Calculated properties

HSE06 run on Pd2B (Pnnm), (110) surface, 6.9 Å film finished: E_vac − EF = 4.36 eV
MACE-MPA-0 (machine-learned potential) run on BiO₆Pb₂Sc (P2₁/c), (010) surface plane, 11.7 Å thin film finished: surface energy per unit area = 0.67 J/m^2
r²SCAN run on A15 V3Pt (Pm-3n), Cr substituting for Pt, 1 in 8 finished: substitution energy = 1.27 eV
LDA run on Mg₁₄SnY (Amm2), Cd on the Mg site (site 4 of 7), 1 out of 42 (remark: doubtful: it includes the strain energy of another functional's geometry) finished: substitution energy = -0.38 eV
BEEF-vdW run on CuHf₂Si₄ (Cmcm), (001) surface plane, 9.1 Å thin film (remark: doubtful: it includes the strain energy of another functional's geometry) finished: surface energy per unit area = 1.92 J/m^2
PBEsol+SOC run on IrMg₄PtSn₂ (P6̄m2), Mn on the Ir site, 1 out of 4 (remark: doubtful) finished: total magnetization of the cell = 2.339 μ_B
HSE06 run on ordered W₀.₅Mo₀.₅Al₅ (P312), Zn on the Al site (site 1 of 5), 1 out of 30 (remark: doubtful: it includes the strain energy of another functional's geometry) finished: substitution energy = 0.58 eV
r²SCAN+rVV10 run on CoGe₂Ti₂ (P4/mbm), (100) surface plane, 6.1 Å thin film finished: density of states within about 0.2 eV of the Fermi energy = 1.008 states/eV per atom
r²SCAN run on Pt₃V (Pm3̄m), Ge on the vanadium site, 1 out of 8 finished: lattice parameter along the a axis = 3.906 angstrom, average of the 12 shortest interatomic distances from the doping site = 2.788 angstrom, volume change per atom = 0.339 %
LDA+U run on UB₂O₆ (uranyl metaborate), two-dimensional (2D) nanosheet finished: valence band maximum below the vacuum level = 8.48 eV
r²SCAN run on Zn3GeTe2F6 (C2), Bi substituting for Te, 12.5% Bi finished: total magnetization of the cell = 1 μ_B, maximum local spin moment = 0.275 μ_B
r²SCAN-L run on BeCd₃Se₂Te₂ (Cmm2) finished: me* = 0.13 m0
LDA run on Sc2InN3 (Pmmn) (remark: doubtful: it includes the strain energy of another functional's geometry) finished: enthalpy of formation = -1.57 eV per atom
r²SCAN run on TiNb3Co7Cu (R3m), Li substituting for Cu, 1 in 4 finished: lattice parameter along the a axis = 4.739 angstrom, c-axis lattice parameter = 22.93 angstrom, average of the 6 shortest interatomic distances from the doping site = 2.355 angstrom, volume change per atom = -0.193 %
PBEsol run on BrHORb₂ (P2₁/m), (010) surface plane, 8.8 Å thin film finished: E_vac − E_CBM = 1.51 eV
vdW-DF3-opt2 run on Ni₂Sc₂Si (C2/c), (010) surface plane, 7.5 Å thin film finished: density of states within about 0.2 eV of the Fermi energy = 0.824 states/eV per atom
SevenNet-0 (machine-learned potential) run on MnCo4 (I4/m) finished: mean atomic volume = 10.9 A^3/atom
PBEsol run on Ba6PtS5 (C2/m), (010) surface, 13.4 Å film finished: valence band maximum below the vacuum level = 3.98 eV
r²SCAN+rVV10 run on V2Pt9Au (P4/mmm), Co substituting for Pt (site 4 of 4), 1 in 18 (remark: doubtful: the run may have ended in a false, metastable or unconverged electronic or spin state) finished: density of states within about 0.4 eV of the Fermi energy = 0.833 states/eV per atom, spin polarization near EF = 25.91 %, total magnetization of the cell = 6.916 μ_B
r²SCAN run on MgCoGa2 (P21/c), (010) surface, 7.1 Å film (remark: doubtful: the average over energy may be far from the value at the Fermi level itself, and can even change the other way) finished: density of states within about 0.2 eV of the Fermi energy = 0.586 states/eV per atom
PBEsol run on Ag₂Au₃Ba₃ (Cmcm), (110) surface plane, 8.8 Å thin film finished: E_vac − EF = 2.50 eV
r²SCAN run on As₃La₈PS₄ (R3̄m), Se on the S site (site 2 of 2), 1 out of 8 finished: substitution energy = 0.36 eV
HSE06 run on Cd₆SSe₅ (P31m), (101̄0) surface plane, 6.4 Å thin film finished: ⟨dNN⟩ = 2.582 angstrom, extent of the slab's atomic coordinates along the surface normal = 4.599 angstrom, shortest nearest-neighbor distance = 2.555 angstrom
PBEsol run on Cl₄ORuTl, two-dimensional (2D) nanosheet finished: lattice parameter along the a axis = 3.652 angstrom, b-axis lattice constant = 7.044 angstrom, thickness between the outermost atoms = 3.223 angstrom
HSE06 run on Bi₂PY₃ (P3̄m1), (101̄0) surface plane, 14.6 Å thin film finished: E_vac − EF = 3.31 eV
r²SCAN+D3(BJ) run on ordered HfSnS₃.₅Se₀.₅ (P3m1), Pb on the Sn site (next to 6 S), 1 out of 6 finished: lattice parameter along the a axis = 3.672 angstrom, c-axis lattice parameter = 23.89 angstrom, average of the 6 shortest interatomic distances from the doping site = 2.654 angstrom, volume change per atom = 0.541 %
PBEsol run on NiRu₂Sc₃ (P4/mmm), neutral Sc antisite on the Ru site, 24-atom supercell, elemental reference states finished: E_f = 1.70 eV
SG4 run on AgAu₃La₂Si₄ (P4̄m2), In on the Au site (5-fold site), 1 out of 12 (remark: doubtful: it includes the strain energy of another functional's geometry) finished: substitution energy = 1.49 eV
HSE06 run on In2Al2PSb3 (Cm), (010) surface, 8.7 Å film finished: surface energy per unit area = 0.53 J/m^2
r²SCAN run on VPdAu (I4mm) finished: second-order elastic constant C13 = 148.0 GPa, second-order elastic constant C33 = 246.2 GPa, second-order elastic constant C44 = 79.08 GPa, Hill-averaged Poisson ratio = 0.344, longitudinal wave speed cL in a polycrystal = 4.564 km/s, aggregate shear-wave velocity VS = 2.227 km/s
r²SCAN run on Sc2FePt (P4/mmm), (110) surface, 6.7 Å film finished: ⟨dNN⟩ = 2.722 angstrom, extent of the slab's atomic coordinates along the surface normal = 4.729 angstrom, shortest nearest-neighbor distance = 2.674 angstrom
PET-OMAD-S (machine-learned potential) run on N₄NbTa₂Zr (P6̄m2), neutral Nb vacancy defect, 32-atom supercell, elemental reference states finished: E_f = 1.62 eV